DFT results

bixbyite In2O3 (Ia-3), vacant In site (VIn), 6-fold O-coordinated In site, mean distance 2.18 Å, total magnetic moment 1 μB for q = -2 and 0 μB for q = -3, metastable configuration for q = -2 by HISS (remark: one charge is never the lowest (negative U); this method missed its lab check) => transition level above valence band (-2/-3) 2.27 eV, transition level below conduction band (-2/-3) 1.28 eV
solid Zr(C8H9)(C7H7) (C8H9 has SMILES C=CCc1ccc[cH-]1, C7H7 has SMILES C1=CC=C[CH-]C=C1), molecular crystal, space group P21/c, 4 formula units per primitive cell, an ordered model of a disordered crystal by rev-vdW-DF2 => mean Zr-C bond length 2.414 Å, shortest intermolecular C-H contact 2.55 Å, shortest intermolecular H-H contact 2.24 Å, shortest intermolecular C-C contact 3.57 Å
gaseous PbMe2, name: dimethyllead by CCSD(T)//ωB97X-D3(BJ) (remark: not checked against measurements) => vertical ionization energy 8.06 eV, adiabatic ionization energy 7.77 eV, vertical electron affinity 0.58 eV, adiabatic electron affinity 0.68 eV, anion vertical detachment energy 0.69 eV
4H-SiC, Be on the C site (BeC), at the k site of C, total magnetic moment 1 μ_B for q = +3 and 0 μ_B for q = +2 by r2SCAN (remark: it has rearranged away from the named sites; a lower electronic state was found; from an extrapolated curve; such barriers missed their lab check, and real ones can be far lower) => classical capture barrier from the configuration-coordinate curves (electron capture at charge +3) 0.86 eV
gas-phase reaction TeEtCl → TeCl + Et by ωB97M-V//PBE0-D3(BJ) (remark: spin-orbit coupling is treated only roughly) => bond dissociation enthalpy at 298 K 211.0 kJ/mol, Gibbs energy of reaction at 298 K and 1 bar 163 kJ/mol, Gibbs energy of reaction at 500 K and 1 bar 129 kJ/mol, Gibbs energy of reaction at 700 K and 1 bar 96 kJ/mol
H-passivated Ge(100)-2×1 surface (one H per dimer atom) relative to amorphous SiO2 with 4.1 OH groups per nm², initial uptake of SiH3Cl with no inhibitor, gas-phase precursor at a pressure of 10 Pa by transition-state theory on ωB97M-V//r2SCAN+rVV10 (no better than guessing on published processes) (remark: r2SCAN+rVV10 missed its lab check on sticking probabilities; first steps on ideal surfaces, not a film's selectivity; one patch of a glass that a learned potential made; the slab has a lower form; this approach missed its lab check on selectivity) => log10 of the uptake rate on H-terminated Ge over that on SiO2 (600 °C) -4.6
an isolated pair of neutral S and Cd atoms, lowest electronic state found, classical scattering by the repulsive part of the potential, by centre-of-mass energy by scalar-relativistic CCSD(T) (remark: not checked against measurements) => momentum-transfer cross section (at 100 eV) 3.86 Å², momentum-transfer cross section (at 300 eV) 2.38 Å², momentum-transfer cross section (at 1000 eV) 1.27 Å², momentum-transfer cross section (at 3000 eV) 0.615 Å²
amorphous InGaZnO4 quenched at 270 K/ps, Ga atom (bonded to 4 O; 3.58 Å from the defect) at an O vacancy holding one H (charge -1; as H on metal; the missing O was bonded to 2 In and 1 Ga; nearest metals Ga at 1.6 Å, In at 2.1 Å, In at 2.7 Å, Ga at 3.5 Å and Ga at 3.6 Å) by HSE06 on r2SCAN geometries (remark: such values missed their lab check; a learned potential made the glass; it may ionize in a larger cell; metals trap two of the electrons, and in HSE06 such forms are almost never as stable as charge +1) => quadrupole coupling C_Q of ⁷¹Ga -9.3 MHz
(101) surface of α-cristobalite SiO2 with a single-silanol density of 4.9 nm⁻², N atom (in C7H11NZr; bonded to 2 C and Zr; accepting an H bond from O) of the adsorbed product of the step O-Zr(C5H5)(NMe2)2* + H → O-Zr(C5H5)(NMe2)* + HNMe2 (earlier: ZrCp(NMe2)3 binds at O-H and loses NMe2 as HNMe2), surface coverage 0.61 nm⁻² by r2SCAN+rVV10 (remark: the product may have lower forms) => bond length N-C 1.46 Å, bond length N-Zr 2.17 Å, hydrogen-bond length from H to its acceptor (accepted from O) 1.60 Å, height above the adsorbate-free surface's top heavy atom 1.6 Å
fcc Ir(111) with one adsorbed H atom per cell, 102 Å² surface cell by PBEsol with spin–orbit coupling + Boltzmann transport (remark: the same calculation in r2SCAN missed its lab check) => diffuseness 1 - p of electron scattering (share of drift momentum lost, 0 if specular) 0.593, added resistivity times thickness per surface of a thick film 3.69 μΩ cm nm, diffuse-scattering cross-section per defect 10.0 Å², rise in resistivity times thickness over the clean surface's, scaled to one defect per nm² 0.62 μΩ cm nm
bare Cu(111), ordered monolayer of the phosphonic acid C18H39O3P (R-PO(OH)2 → RPO3* + H2, R = octadecyl), 5.21 molecules per nm², 2 per cell by BEEF-vdW on rev-vdW-DF2 geometries (remark: this kind of calculation missed its lab check; such changes were mostly too negative; includes a rearrangement of the surface) => change in work function on coating -0.36 eV
Mo(110)-(2×1) with 0.5 ML of O in threefold hollow sites, N atom (in C2H6N; bonded to 2 C, and to 2 Mo of the surface) of reacted HfCp(NMe2)3 (split into C9H17HfN2 (on Mo and O) and C2H6N (on Mo)), surface coverage 0.89 nm⁻² by r2SCAN+rVV10 (remark: other products may be lower) => shortest bond length N-C 1.46 Å, longest bond length N-C 1.47 Å, shortest bond length N-Mo (to the surface) 2.15 Å, longest bond length N-Mo (to the surface) 2.22 Å, height above the adsorbate-free surface's top heavy atom 0.7 Å
gas-phase ligand exchange Ir(acac)(CO)2 + Al(CH3)3 → Ir(CH3)(CO)2 + Al(acac)(CH3)2, acac: acetylacetonate by ωB97M-V//ωB97X-D3(BJ) (remark: not checked against measurements) => activation enthalpy at 298 K (from separated reactants, singlet path) -15.5 kJ/mol
α-Al2O3 (R-3c), C on the O site (CO), charge +1, spin 1/2, about C1 symmetry, nucleus: Al with 5 O at 1.85 to 2.00 Å and 1 C at 2.06 Å, 2.06 Å from the atom with the most spin by r2SCAN on HSE06 geometries (remark: this charge is never the stable one) => quadrupole coupling eQVzz/h of ²⁷Al -4.06 MHz, net spin on the atom (in its Voronoi cell) 0.033 electrons
Ge (Fd-3m), nickel replacing germanium at the Shockley partial of 90° character, Burgers vector 1/6⟨112⟩, line along ⟨110⟩, glide plane (111), core structure: glide set, with the double-period reconstruction, one defect per 16.1 Å of line by HSE06 on r2SCAN geometries (remark: the same calculation in r2SCAN missed its lab check in Si; an electronic state is unsure) => binding energy to the dislocation (positive if they attract, Fermi level at mid-gap, charge -2 at the core and -1 in the bulk) 1.06 eV, binding energy to the dislocation (positive if they attract, charge -1) 1.01 eV, binding energy to the dislocation (positive if they attract, charge -2) 1.08 eV
amorphous In-Ga-Zn oxide (In:Ga:Zn = 1:1:4), Zn atom (bonded to 4 O at 1.93 to 1.99 Å), defect-free, quenched sample 2 by HSE06 on r2SCAN geometries (remark: such values missed their lab check; a learned potential made the glass) => quadrupole coupling C_Q of ⁶⁷Zn 10.4 MHz